Calculated properties

Calculations on tetrakis(tert-butoxo)hafnium adsorbed on a full inhibitor layer of aniline (bound by aniline → C6H6N* + ½ H2; 1.9 per nm²), less one molecule per cell, on bare (0001) face of ruthenium (1.57 nm² cell) with r2SCAN+rVV10 yield a nearest-neighbour distance from the molecule's O to surface Ru of 2.16 Å, a nearest-neighbour distance from the molecule's Hf to surface Ru of 2.93 Å, a height of the precursor's Hf relative to the undisturbed layer's topmost non-H atom of 0.7 Å and a net Bader charge of the adsorbed molecule of -0.13 e.